First-principles data

- Co₂NbPt (P4/mmm, No. 123): SevenNet-0 (machine-learned potential) average volume per atom 13.6 A^3/atom